Calculations on the reaction WF6 → WF5* + F* at a full inhibitor layer of acetic acid (bound by AcOH + OH* → C2H3O2* + H2O; 5.4 per nm²) on non-crystalline Al2O3 with 7.2 surface OH groups per square nanometer (1.11 nm² cell, gas at 10 Pa) with transition-state theory on HSE06-D3(BJ)//r2SCAN+rVV10 (remark: not checked against measurements; from a constrained structure, not a true saddle; one patch of a glass that a learned potential made; other bonds change too; the product can fall back, so it assumes a further step that takes 1 s; the reference layer relaxed to a lower form; the slab has a lower form; with estimated vibrations) yield a base-10 logarithm of the per-site net rate in s⁻¹ at 250 °C, assuming no competing reactions of -17.2, a base-10 logarithm of the per-site net rate in s⁻¹ at 400 °C, assuming no competing reactions of -16.3 and a base-10 logarithm of the per-site net rate in s⁻¹ at 550 °C, assuming no competing reactions of -15.7.
With transition-state theory on HSE06-D3(BJ)//r2SCAN+rVV10, we obtain for the reaction [C2H5O]* + MoOCl4 → Cl* + [C2H5O]MoOCl3 at a full inhibitor layer of ethanol (bound by EtOH + OH* → C2H5O* + H2O; 3.4 per nm²), less one molecule per cell, on non-crystalline SiO2 with 4.1 surface OH groups per square nanometer (1.45 nm² cell, gas at 10 Pa) (remark: not checked against measurements; one patch of a glass that a learned potential made; the slab has a lower form; with estimated vibrations) a base-10 logarithm of the per-site net rate in s⁻¹ at 250 °C, assuming no competing reactions of -4.9, a base-10 logarithm of the per-site net rate in s⁻¹ at 400 °C, assuming no competing reactions of -4.1 and a base-10 logarithm of the per-site net rate in s⁻¹ at 550 °C, assuming no competing reactions of -3.5.
Calculations on the reaction [C2H5O]* + RuCp2 → C5H5* + [C2H5O]Ru(C5H5) (RuCp2 = bis(cyclopentadienyl)ruthenium) at a full inhibitor layer of ethanol (bound by EtOH → C2H5O* + ½ H2; 6.7 per nm²), less one molecule per cell, on clean (100)-oriented TiN surface (1.78 nm² cell, gas at 10 Pa) with transition-state theory on r2SCAN+rVV10 (remark: not checked against measurements; a lower path may exist; from a constrained structure, not a true saddle; its electronic state is in doubt; the final products' energy is unknown; with estimated vibrations) yield a base-10 logarithm of the per-site net rate in s⁻¹ at 150 °C, assuming no competing reactions of -47.2, a base-10 logarithm of the per-site net rate in s⁻¹ at 250 °C, assuming no competing reactions of -38.1 and a base-10 logarithm of the per-site net rate in s⁻¹ at 350 °C, assuming no competing reactions of -31.9.
With transition-state theory on r2SCAN+rVV10, we obtain for the reaction MoO2Cl2 → MoO2Cl* + Cl* at a full inhibitor layer of 3-hexyne (bound by hexyne → C6H9* + ½ H2; 3.2 per nm²) on bare (0001) face of ruthenium (1.57 nm² cell, gas at 10 Pa) (remark: not checked against measurements; no saddle was found; the product can fall back, so it assumes a further step that takes 1 s; the products lie above the transition state; with estimated vibrations) a base-10 logarithm of the per-site net rate in s⁻¹ at 250 °C, assuming no competing reactions of -13.8, a base-10 logarithm of the per-site net rate in s⁻¹ at 400 °C, assuming no competing reactions of -13.7 and a base-10 logarithm of the per-site net rate in s⁻¹ at 550 °C, assuming no competing reactions of -13.7.
Calculations on the reaction Ru(tmm)(CO)3 → Ru(tmm)(CO)3* (between the inhibitors; Ru(tmm)(CO)3 = tricarbonyl(trimethylenemethane)ruthenium) at a full inhibitor layer of bis(dimethylamino)dimethylsilane (bound by SiMe2(NMe2)2 → SiC6H17N2* + ½ H2; 2.0 per nm²) on bare (110) face of molybdenum (1.54 nm² cell, gas at 10 Pa) with transition-state theory on r2SCAN+rVV10 (remark: not checked against measurements; from a constrained structure, not a true saddle; the inhibitors move aside, over an unknown barrier; the top may be a constrained point on the way into the layer; with estimated vibrations) yield a base-10 logarithm of the per-site net rate in s⁻¹ at 150 °C, assuming no competing reactions of 1.7, a base-10 logarithm of the per-site net rate in s⁻¹ at 250 °C, assuming no competing reactions of 0.8 and a base-10 logarithm of the per-site net rate in s⁻¹ at 350 °C, assuming no competing reactions of 0.3.
With transition-state theory on HSE06-D3(BJ)//r2SCAN+rVV10, we obtain for the reaction O-H* + Hf(NEtMe)4 → O-Hf(NEtMe)3* + HNEtMe (Hf(NEtMe)4 = tetrakis(ethylmethylamido)hafnium) at a full inhibitor layer of trimethoxy(propyl)silane (bound by Si(nPr)(OMe)3 + H* → SiC5H13O2* + CH4O; 2.5 per nm²) on amorphous HfO2 with 6.7 OH per nm² (1.19 nm² cell, gas at 10 Pa) (remark: not checked against measurements; from a constrained structure, not a true saddle; one patch of a glass that a learned potential made; the final products' energy is unknown; with estimated vibrations) a base-10 logarithm of the per-site net rate in s⁻¹ at 150 °C, assuming no competing reactions of -46.8, a base-10 logarithm of the per-site net rate in s⁻¹ at 250 °C, assuming no competing reactions of -39.2 and a base-10 logarithm of the per-site net rate in s⁻¹ at 350 °C, assuming no competing reactions of -34.1.
Calculations on the reaction N-H* + Ru(EtCp)2 → N-Ru(EtCp)* + EtCpH (Ru(EtCp)2 = bis(ethylcyclopentadienyl)ruthenium) at a full inhibitor layer of butanoic acid (bound by nPrCOOH + NH2* → C4H7O2* + NH3; 4.3 per nm²) on amorphous Si3N4 with surface densities of 4.3 NH2 and 4.3 NH per nm² (1.16 nm² cell, gas at 10 Pa) with transition-state theory on HSE06-D3(BJ)//r2SCAN+rVV10 (remark: not checked against measurements; from a constrained structure, not a true saddle; its edge-sharing tetrahedra may be unusually reactive; one patch of a glass that a learned potential made; the final products' energy is unknown; the slab has a lower form; with estimated vibrations) yield a base-10 logarithm of the per-site net rate in s⁻¹ at 150 °C, assuming no competing reactions of -69.2, a base-10 logarithm of the per-site net rate in s⁻¹ at 250 °C, assuming no competing reactions of -56.2 and a base-10 logarithm of the per-site net rate in s⁻¹ at 350 °C, assuming no competing reactions of -47.4.
With transition-state theory on r2SCAN+rVV10, we obtain for the reaction [C4H11O3Si]* + Mo(CO)6 → [C4H11O3Si]Mo(CO)5* + CO at a full inhibitor layer of butyltrihydroxysilane (bound by Si(nBu)(OH)3 → SiC4H11O3* + ½ H2; 5.4 per nm²) on bare (110) face of tungsten (1.48 nm² cell, gas at 10 Pa) (remark: not checked against measurements; from a constrained structure, not a true saddle; the final products' energy is unknown; with estimated vibrations) a base-10 logarithm of the per-site net rate in s⁻¹ at 150 °C, assuming no competing reactions of -49.8, a base-10 logarithm of the per-site net rate in s⁻¹ at 250 °C, assuming no competing reactions of -40.8 and a base-10 logarithm of the per-site net rate in s⁻¹ at 350 °C, assuming no competing reactions of -34.6.
Calculations on the reaction HfCl4 → HfCl3* + Cl* at a full inhibitor layer of benzotriazole (bound by benzotriazole → C6H4N3* + ½ H2; 4.7 per nm²) on bare (111) face of copper (1.48 nm² cell, gas at 10 Pa) with transition-state theory on rev-vdW-DF2//r2SCAN+rVV10 (remark: not checked against measurements; from a constrained structure, not a true saddle; the product can fall back, so it assumes a further step that takes 1 s; with estimated vibrations) yield a base-10 logarithm of the per-site net rate in s⁻¹ at 150 °C, assuming no competing reactions of -40.6, a base-10 logarithm of the per-site net rate in s⁻¹ at 250 °C, assuming no competing reactions of -35.2 and a base-10 logarithm of the per-site net rate in s⁻¹ at 350 °C, assuming no competing reactions of -31.4.
Calculations on the reaction [C5H13O2Si]* + Ru(tmm)(CO)3 → [C5H13O2Si]Ru(tmm)(CO)2* + CO (Ru(tmm)(CO)3 = tricarbonyl(trimethylenemethane)ruthenium) at a full inhibitor layer of trimethoxy(propyl)silane (bound by Si(nPr)(OMe)3 + H* → SiC5H13O2* + CH4O; 2.3 per nm²) on hydroxylated monoclinic ZrO2(-111), with 4.5 bridging OH per nm² (1.33 nm² cell, gas at 10 Pa) with transition-state theory on optB88-vdW//r2SCAN+rVV10 (remark: not checked against measurements; from a constrained structure, not a true saddle; the final products' energy is unknown; with estimated vibrations) yield a base-10 logarithm of the per-site net rate in s⁻¹ at 150 °C, assuming no competing reactions of -48.4, a base-10 logarithm of the per-site net rate in s⁻¹ at 250 °C, assuming no competing reactions of -39.3 and a base-10 logarithm of the per-site net rate in s⁻¹ at 350 °C, assuming no competing reactions of -33.0.